Simulation summary

Crystal, Space group, System, Functional, Remark, Result, observed
MgCdSe2, P4/mmm, -, r2SCAN, -, ρ_calc 5.582 g/cm^3; mean NN distance 2.797 Å; length of lattice vector a 3.956 Å; lattice parameter c 5.601 Å; average distance from the Cd site to its 6 nearest neighbors 2.798 Å, -
monteponite (CdO), -, -0.8% biaxial strain parallel to (001), r2SCAN, -, ρ_calc 8.153 g/cm^3; mean NN distance 2.343 Å; shortest O–X distance (X in the first shell) 2.343 Å; longest O bond length in the first coordination shell 2.381 Å; out-of-plane strain normal to (001) 0.814 %, "unstrained CdO (Fm-3m): density 8.15 g/cm³ (293 K, crystalline)"
MnPd₈Pt₂, C2/m, "AFM, alternating (001) planes", PBEsol, -, ρ_calc 13.48 g/cm^3; mean NN distance 2.706 Å, -
In₂O₇Si₂, Fd3̄m, +1% biaxial strain parallel to (001), HSE06, -, ρ_calc 6.245 g/cm^3; mean NN distance 1.868 Å; shortest Si–X distance (X in the first shell) 1.797 Å; longest Si bond length in the first coordination shell 1.814 Å; out-of-plane strain normal to (001) -0.689 %, "unstrained In2O7Si2 (C2/m): density 5112 kg/m³, or 5.112 g/cm³"
rock-salt NpTe, -, -, PBEsol, -, ρ_calc 10.66 g/cm^3; mean NN distance 3.051 Å; length of lattice vector a 6.102 Å; average distance from the Te site to its 6 nearest neighbors 3.051 Å, "a = 6.204 Å (NaCl type, 298 K)"
Pt2NiAl3, P4/mmm, -, r2SCAN, -, ρ_calc 10.84 g/cm^3; mean NN distance 2.580 Å; length of lattice vector a 2.989 Å; lattice parameter c 9.085 Å; average distance from the Pt site to its 14 nearest neighbors 2.803 Å, -
Be₂Hg₂Te₅Zn, I4̄m2, -, PBEsol, -, ρ_calc 6.677 g/cm^3; mean NN distance 2.587 Å; length of lattice vector a 4.247 Å; lattice parameter c 30.95 Å; average distance from the Be site to its 4 nearest neighbors 2.487 Å, -
Mg₂SnY₃, P3̄m1, -, r2SCAN, -, ρ_calc 4.496 g/cm^3; mean NN distance 3.186 Å; length of lattice vector a 5.320 Å; lattice parameter c 6.540 Å; average distance from the Sn site to its 8 nearest neighbors 3.249 Å, -
Ba2Au6Tl5Pb, Pm, -, r2SCAN, -, "ρ_calc 11.97 g/cm^3; mean NN distance 2.977 Å; length of lattice vector a 8.236 Å; b 4.754 Å; lattice parameter c 9.517 Å; ∠(a, c) of the conventional cell 90.38 °", -
Pt₂Se₅Te₃V₂, P3m1, -, rVV10, -, ρ_calc 7.390 g/cm^3; mean NN distance 2.631 Å; length of lattice vector a 3.789 Å; lattice parameter c 22.95 Å; average distance from the V site to its 6 nearest neighbors 2.672 Å, -
inverse Heusler CoMn₂Si, F4̄3m, -, r2SCAN, doubtful, ρ_calc 7.300 g/cm^3; mean NN distance 2.441 Å; length of lattice vector a 5.637 Å; average distance from the Mn site to its 8 nearest neighbors 2.441 Å, -
GaInNa₂Te₄, I4̄2m, -, PBEsol, -, ρ_calc 4.319 g/cm^3; mean NN distance 2.754 Å; length of lattice vector a 6.178 Å; lattice parameter c 14.93 Å; average distance from the Na site to its 4 nearest neighbors 3.043 Å, -
NiPdPtSi₃, Pmm2, -, PBEsol, -, ρ_calc 8.673 g/cm^3; mean NN distance 2.359 Å; length of lattice vector a 3.133 Å; b 4.103 Å; lattice parameter c 6.619 Å; average distance from the Pd site to its 8 nearest neighbors 2.578 Å, -
GeIrTa, P4/nmm, -, r2SCAN, -, ρ_calc 12.99 g/cm^3; mean NN distance 2.626 Å, -
Cd₂GeSnSr₃, C2/c, -, r2SCAN, -, "ρ_calc 5.014 g/cm^3; mean NN distance 3.012 Å; length of lattice vector a 6.743 Å; b 19.79 Å; lattice parameter c 6.748 Å; ∠(a, c) of the conventional cell 92.32 °", -
Co₄MoTi₃, R3̄m, -, PBEsol, -, ρ_calc 7.721 g/cm^3; mean NN distance 2.521 Å; length of lattice vector a 4.169 Å; lattice parameter c 20.38 Å; average distance from the Mo site to its 14 nearest neighbors 2.719 Å, -